{"formula": "a Si vacancy near the interface of Si2N2O on Si(001)", "case": "5.0 Å into the Si from interface 2, at a site bonded to 4 Si", "xc": "TASK", "remark": "one site in one model; one charge is only metastable; a nearby site is lower; a lower state of another sort isn't counted; the carrier is trapped on other atoms nearby; the same calculation in HSE06 missed its lab check", "(-1/-2) charge transition level above the Si VBM [eV]": 1.25}
{"formula": "α-cristobalite SiO₂(101) at a hydroxyl coverage of 4.9 nm⁻² (one OH per silanol Si)", "case": "reaction O-SiH(NMe2)2* + OH → O-SiH(NMe2)(NMeCH2)* + H2O (hydrogen abstraction by a radical; following O-H* + SiH(NMe2)3 → O-SiH(NMe2)2* + HNMe2; the grafted Si is bonded to one O of the surface), 1.63 nm² supercell", "xc": "HSE06-D3(BJ)//r2SCAN+rVV10 with a ωB97M-V cluster correction", "remark": "not checked against measurements; an electron probably moves, or a bond changes, on adsorption; the surface has already gained unpaired spins", "adsorption energy prior to reaction (negative values indicate binding) [eV]": -1.47}
{"formula": "lone Ru adatom on two epitaxial Ag monolayers strained to the in-plane lattice of the underlying Pt(111)", "xc": "transition-state theory on r2SCAN+rVV10 with PBEsol's prefactor", "remark": "not checked against measurements; the slab's magnetism may be an artefact; the added element's arrangement is assumed; only a scale, as the barrier is under 3 kT", "hopping rate per path in the easiest direction at 25 °C [s⁻¹]": 6.2e+11, "hopping rate per path in the easiest direction at 100 °C [s⁻¹]": 7.4e+11, "hopping rate per path in the easiest direction at 250 °C [s⁻¹]": 9e+11, "hopping rate per path in the easiest direction at 400 °C [s⁻¹]": 1e+12}
{"formula": "F-terminated monoclinic HfO₂(001) (7.6 bridging F/nm²)", "case": "surface Hf atom (bonded to 4 O and 2 F, and to Cl of the adsorbate; 0.9 Å below the adsorbate-free surface's top heavy atom) beside reacted SiCl4 (split into Cl3Si (on Hf and O) and Cl (on Hf)), adsorbed at a surface density of 0.95 × 10¹⁴ per cm²", "xc": "HSE06 ΔSCF on r2SCAN+rVV10 geometries", "remark": "its lab check passed, but had no case like this; one of several forms of this termination; the surface is metastable, as it has a lower form; its calibration, in a metal, may not carry over; other products may be lower; less sure for a transition metal in a compound", "BE(Hf 4f7/2) relative to E_vac of the surface prior to adsorption (single-line experimental calibration) [eV]": 23.25}
{"formula": "Sn cluster of 6 atoms on the Si(111) surface, each top Si site bearing a single CH₃", "case": "energetically best arrangement flat on the substrate", "xc": "r2SCAN+rVV10", "minimum Sn–Sn distance within the cluster [Å]": 2.72, "nearest-neighbour distance to surface H [Å]": 3.16, "net atomic charge summed over the cluster, Bader method [e]": 0.08, "Σm_Hirshfeld over the cluster atoms (spin only) [μ_B]": 0.0, "cluster adhesion energy referenced to the unrelaxed gas-phase cluster in its supported shape (positive means bound) [eV]": 0.75}
{"formula": "freestanding Hf₀.₅Zr₀.₅O₂ membrane with (001) faces and 6 cation layers, derived from the polar oIII polymorph (Pca2_1)", "case": "P along c, Hf/Zr alternating planes, 1×2, +P face capped with 2 OH⁻ and −P face with 2 H⁺, 2×In_Hf and 1×V_O per 53 Å² cell, dopants in the topmost cation layer at the H⁺-capped −P face", "xc": "r2SCAN+rVV10", "remark": "this method missed its lab check; includes a lasting rearrangement of the host; includes a rearrangement of a face with the dopants in the middle", "In segregation energy relative to the film centre, negative when favourable [eV per In]": -0.488}
{"formula": "wurtzite AlN", "sg": "P63mc", "case": "Sc on Al's site next to Ti on Al's site, charge 0, spin 1/2, about Cs symmetry, nucleus: Al with 4 N at 1.88 to 1.91 Å, 2.98 Å from the atom with the most spin, mean of 2 alike", "xc": "DD-PBE0 on HSE06 geometries", "integrated spin magnetization in the atom's Voronoi volume [electrons]": 0.003}
{"formula": "S substituting for Al at the Σ3 (111)[1-10] symmetric tilt grain boundary in IrAl with the CsCl structure", "case": "on the Al site under the strongest compression, 1 solute/0.62 nm²", "xc": "r2SCAN", "remark": "not checked against measurements", "segregation energy relative to a substitutional site in bulk IrAl (negative = favorable segregation) [eV]": -1.89}
{"formula": "monoclinic ZrO2", "sg": "P21/c", "case": "Bi on Zr's site, net spin 1 μB at charge 0 and 0 μB at charge -1", "xc": "r2SCAN", "remark": "one charge is never the lowest (negative U); this method missed its lab check", "acceptor ionization energy (-1/0) [eV]": 1.27, "trap depth Ec − Et (-1/0) [eV]": 2.89}
{"formula": "additional Ge atom in porous low-k organosilicate (SiCOH) containing two CH3 groups for every three Si", "case": "defect charge 0, ensemble average over cells", "xc": "DD-PBE0 on r2SCAN geometries", "remark": "not checked against measurements; the glass is a bond-switching model", "ΔE‡ for 10 Å migration from the lowest-energy site [eV]": 3.21}
{"formula": "fluorinated rutile GeO2(110), with 5.6 terminal F and 5.6 bridging F per nm²", "case": "etch step *GeF2 + *O + HF(g) + H2O(g) → *GeF2-F + *O-H + H2O(g) (HF splitting its H-F bond over GeF2 and O, with H2O as the proton's relay), at a site with one Ge that starts bonded to O at 1.84, O at 1.84, O at 1.86, O at 1.86, F at 1.92 and F at 1.92 Å, 1.07 nm² cell", "xc": "r2SCAN+rVV10", "remark": "other bonds change too; sensitive to the slab's thickness; the saddle covers only part of the step; charges from the smooth valence density", "net Bader charge on the Ge atom involved in the reaction at the transition state [e]": 2.58, "net Bader charge on the F atom involved in the reaction at the transition state [e]": -0.72}
{"formula": "shorted metal-ferroelectric-metal structure of Pca2_1 Hf₀.₅Zr₀.₅O₂(111) with Ru(0001) as top and bottom electrodes", "case": "6 cation planes thick, ordered alloy, hcp Ru strained to fit the film, abrupt single-domain model, polarization counted from cubic fluorite, with Mg in place of all the outermost cations and 1 O removed for each outermost cation at its top interface, polarized toward the top interface", "xc": "LDA on r2SCAN+rVV10 geometries", "remark": "not checked against measurements", "shift in the top-electrode electron injection barrier, referenced to the stoichiometric interface [eV]": 0.23}
{"formula": "isolated zinc adatom on an unsupported 2H-WSe₂ monolayer", "xc": "HSE06", "stable defect charge q (EF = midgap) [e]": 0.00, "sole stable charge state [e]": 0.00}
{"formula": "adsorbate-free Al (111) facet", "case": "C atom (in C3H9Pt; bonded to 3 H and Pt; C-Pt 2.13 Å; one of 2 alike) of reacted Pt(MeCp)Me3 (split into C3H9Pt (on Al) and C6H7 (on Al)), adsorbed at a surface density of 0.91 × 10¹⁴ per cm²", "xc": "r2SCAN+rVV10", "remark": "other products may be lower", "C-H bond distance [Å]": 1.09, "vertical position with respect to the top non-H surface atom prior to adsorption [Å]": 2.4}
{"formula": "gaseous SeMe(NiPr2)", "case": "name: (diisopropylamido)(methyl)selenium", "xc": "ωB97X-D3(BJ)", "r(Se-C) (center to ligand) [Å]": 1.935, "d(Se–N) [Å]": 1.831, "angle between the Se–C and Se–N bonds [°]": 99}
{"formula": "HfF4(100)", "case": "ligand transfer F* + Zn(CH3)2 → CH3* + ZnF(CH3), which hands CH3 to a top Hf atom (originally bonded to 6 F), 1.52 nm² cell", "xc": "r2SCAN+rVV10", "remark": "the saddle covers only part of the step; the saddle may be that of another motion", "Bader charge of the reacting Hf at the TS [e]": 2.86, "Bader charge of the reacting F at the TS [e]": -0.73, "Bader charge of the reacting Zn at the TS [e]": 0.97, "Bader charge of the reacting C at the TS [e]": -0.58}
{"formula": "B1-MgO/B1-ZnO (001) superlattice", "case": "repeat unit of 2 then 2 cation planes, zero applied stress, space group P4/nmm, axes a ≤ b of the pseudocubic cell", "xc": "LDA", "remark": "the same calculation in PBEsol on the r2SCAN+rVV10 structure missed its lab check", "optical relative permittivity parallel to a": 4.11, "optical dielectric constant along the b axis": 4.11, "optical-frequency dielectric constant for E ∥ c": 3.92}
{"formula": "α-Al₂O₃", "sg": "R-3c", "case": "Ni dopant on an Al site, charge -1, spin 1, about C3 symmetry, nucleus: O with 3 Al at 1.81 to 1.92 Å and 1 Ni at 1.98 Å, 1.98 Å from the atom with the most spin, mean of 6 alike", "xc": "HSE06", "¹⁷O HFC principal value Aii (lowest in magnitude) [MHz]": -15.3, "principal component of A(¹⁷O) with the second-largest magnitude [MHz]": -15.3, "largest-magnitude principal value of the ¹⁷O hyperfine tensor [MHz]": -30.3, "core-polarization contribution to the ¹⁷O isotropic hyperfine coupling constant [MHz]": 3.06}
{"formula": "a-Ga-Zn-O (cation ratio Ga:Zn = 1:5)", "case": "O atom (bonded to 1 Ga and 3 Zn; to 1 Ga and 2 Zn without the defect; 3.15 Å from the defect) at interstitial H (charge -1; as a hydroxyl; nearest metals Zn at 2.2 Å, Zn at 2.4 Å, Zn at 2.4 Å, Zn at 2.4 Å and Zn at 2.8 Å)", "xc": "r2SCAN", "remark": "not checked against measurements; a learned potential made the glass; it may ionize in a larger cell; metals trap two of the electrons, and in HSE06 such forms are almost never as stable as charge +1; includes a lasting rearrangement of the glass; without the cell's charged background, about 0.2 eV higher per unit of positive charge; with the core hole its sign may differ", "initial-state chemical shift of the O 1s binding energy from its mean in the defect-free film [eV]": -0.31, "O 1s binding energy shift in the initial-state approximation, relative to the same atom without the defect [eV]": 0.07}
{"formula": "amorphous oxide with a metal composition of In:Ga:Zn = 1:3:2", "case": "Ga atom (bonded to 4 O; 2.88 Å from the defect) at interstitial H (charge +1; as a hydroxyl; nearest metals Ga at 2.4 Å, In at 2.5 Å, In at 2.5 Å, Zn at 2.7 Å and Ga at 2.9 Å)", "xc": "r2SCAN", "remark": "not checked against measurements; a learned potential made the glass; without the cell's charged background, about 0.2 eV higher per unit of positive charge; with the core hole its sign may differ", "initial-state chemical shift of the Ga 1s binding energy from its mean in the defect-free film [eV]": -0.07, "Ga 1s binding energy shift in the initial-state approximation, relative to the same atom without the defect [eV]": 0.14}
{"formula": "a-In-Zn-O (cation ratio In:Zn = 1:5)", "case": "Zn atom (bonded to 4 O; 3.25 Å from the defect) at interstitial H (charge -1; as H on metal; nearest metals Zn at 1.6 Å, Zn at 1.8 Å, Zn at 2.2 Å, Zn at 3.3 Å and Zn at 3.3 Å)", "xc": "HSE06 on r2SCAN geometries", "remark": "such values missed their lab check; a learned potential made the glass; usually not the lowest form at this charge; includes a lasting rearrangement of the glass", "C_Q(⁶⁷Zn) [MHz]": -15.8}
{"formula": "gaseous AlH(NEtMe2)", "case": "name: (ethyldimethylamine)hydridoaluminium", "xc": "G0W0@ωB97X-D3(BJ)//ωB97X-D3(BJ)", "remark": "not checked against measurements", "ionization energy of occupied level 8, counted from the highest, degenerate levels grouped [eV]": 14.7, "ionization energy of occupied level 9, counted from the highest, degenerate levels grouped [eV]": 15.6, "ionization energy of occupied level 10, counted from the highest, degenerate levels grouped [eV]": 16.5, "ionization energy of occupied level 11, counted from the highest, degenerate levels grouped [eV]": 17.1, "ionization energy of occupied level 12, counted from the highest, degenerate levels grouped [eV]": 17.4, "ionization energy of occupied level 13, counted from the highest, degenerate levels grouped [eV]": 20.2}
{"formula": "bare (10-10)-oriented GaN surface", "case": "ordered monolayer of the thiol C6H5F9S (R-SH → RS* + H*, R = 1H,1H,2H,2H-perfluorohexyl, H* on a surface anion), molecules packed at 2.03 per nm², 1 to a cell", "xc": "rev-vdW-DF2", "remark": "this kind of calculation missed its lab check", "height of the monolayer's topmost atom above that of the uncoated surface, excluding hydrogen atoms [Å]": 5.7}
{"formula": "the reaction OCFO* → CO2* + F* on Ir(100)", "xc": "r2SCAN+rVV10//rev-vdW-DF2", "remark": "the same calculation in rev-vdW-DF2 missed its lab check; the saddle is mainly another motion than the bond's breaking", "Ea from the adsorbed reactant [eV]": 1.07}
{"formula": "a-In-Zn-O (cation ratio In:Zn = 1:3)", "case": "Zn atom (bonded to 4 O; 3.61 Å from the defect) at interstitial H (charge -1; as a hydroxyl; nearest metals Zn at 2.3 Å, Zn at 2.4 Å, Zn at 2.4 Å, In at 2.7 Å and Zn at 2.8 Å)", "xc": "HSE06 on r2SCAN geometries", "remark": "such values missed their lab check; a learned potential made the glass; it may ionize in a larger cell; metals trap two of the electrons, and in HSE06 such forms are almost never as stable as charge +1; includes a lasting rearrangement of the glass", "C_Q(⁶⁷Zn) [MHz]": -16.9}
{"formula": "tetragonal PbTiO₃", "case": "Ba dopant on a Pb site, under the most favourable growth conditions for the dopant, Δμ_Ba = -5.79 eV and Δμ_Pb = -1.49 eV relative to the elemental phases", "xc": "r2SCAN with HSE06 band edges", "remark": "not checked against measurements", "defect formation energy ΔHD,q (q = 0, EF = EV) [eV]": 0.07, "formation energy for EF in the middle of the band gap [eV]": 0.07}
{"formula": "OOH adsorbed on O-precovered Mo(110) with 10.7 O atoms per nm²", "case": "surface cell area 1.12 nm²", "xc": "rev-vdW-DF2", "remark": "a bond is so stretched that an adsorbate may be little more than its pieces; a pose with a barely broken bond is lower; includes a transfer of charge that depends on the cell, and is probably overstated; an adsorbed state may be short-lived; the layer has a lower arrangement that the search missed", "net Bader charge of the adsorbate [e]": -0.75, "ΔΦ_ads [eV]": 0.20, "top harmonic vibrational frequency of the adsorbed species [cm-1]": 3534}
{"formula": "InMe3 adsorbed on bare anatase TiO2(001)", "case": "undissociated, 0.78 molecules/nm²", "xc": "r2SCAN+rVV10", "remark": "partly dissociated, with a bond stretched by over 18%; the real surface's reconstruction is left out; the surface is metastable, as it has a lower form; at best metastable, as a reacted form is lower in r2SCAN+rVV10; a bond of the surface opens", "net Bader charge of the adsorbate [e]": 0.26, "change in vacuum level on adsorption [eV]": -0.40}
{"formula": "SiH₃Cl* → SiH₂Cl* + H* on Si-terminated C54-TiSi₂(111) with 15.4 F/nm² preadsorbed", "case": "surface cell area 1.36 nm²", "xc": "harmonic transition-state theory on RPBE//rev-vdW-DF2", "remark": "the layer has a lower arrangement that the search missed; the barrier may be too high, as the path starts above the reactants' lowest state; the surface itself rearranges; counts from the reactant's rearranged layer; the top may be too high, as its layer is in a higher form than the reactant's; may include a further rebuilding of the surface", "common logarithm of the reaction probability per surface collision from the gas phase at 300 °C, layer blocking not included": -32.5}
{"formula": "BN", "sg": "F-43m", "case": "Ni dopant on a B site, charge 0, spin 3/2, about Td symmetry, nucleus: B with 4 N at 1.56 to 1.57 Å, 4.44 Å from the atom with the most spin, mean of 12 alike", "xc": "HSE06", "nuclear quadrupole coupling constant of ¹¹B [MHz]": -0.08, "integrated spin magnetization in the atom's Voronoi volume [electrons]": -0.001}
{"formula": "CH₃N(CH₃)CH₂CH* dissociation to CH₃N(CH₃)CHCH* + H* on the CoSi₂(110) surface exposing both Co and Si", "xc": "rev-vdW-DF2", "remark": "this method missed its lab check", "Ea from the adsorbed reactant [eV]": 0.75}
{"formula": "YCoSi₂", "sg": "Cmcm", "xc": "PBEsol", "remark": "not checked against measurements", "specific Sharvin conductance, (001) plane [×10¹⁵ S/m²]": 0.772, "specific Sharvin conductance, (100) plane [×10¹⁵ S/m²]": 0.639, "specific Sharvin conductance, (010) plane [×10¹⁵ S/m²]": 0.331, "specific Sharvin conductance, (110) plane [×10¹⁵ S/m²]": 0.628, "specific Sharvin conductance, (101) plane [×10¹⁵ S/m²]": 0.714, "specific Sharvin conductance, (011) plane [×10¹⁵ S/m²]": 0.757}